{"formula": "the reaction Ru(EtCp)2* + O* → Ru(cyclo[C(CH2CH2)CHCHCHCH])(EtCp)* + OH* on Ru(10-11)", "xc": "harmonic transition-state theory on optB88-vdW//rev-vdW-DF2", "remark": "the same calculation in rev-vdW-DF2 missed its lab check on barriers; an adsorbate's ring lies on the surface, and has nearly left its metal", "log10 of the reverse rate constant in s⁻¹ at 300 °C, per site at unit coverages": -16.7}